Within AMSET without the carriers' screening of phonons (r2SCAN's bands fitted to HSE06's, with spin-orbit coupling), beta-NaFeO2-type LiGaS<sub>2</sub> is found to have a μ<sub>e</sub> (AMSET, 600 K) of 24 cm2/V·s, a peak n-type thermoelectric power factor S²σ at 600 K from AMSET of 2.5 μW/(cm K²), an n-type Seebeck coefficient S (10¹⁹ cm⁻³, 600 K, AMSET) of -262 μV K⁻¹, a maximum figure of merit zT under electron doping at 600 K using an assumed lattice thermal conductivity of 0.14, a μ<sub>e</sub> (AMSET, 600 K, second-best axis) of 25 cm2/V·s and a Fröhlich scattering rate for electrons in the pristine material at 600 K of 146.1 per ps.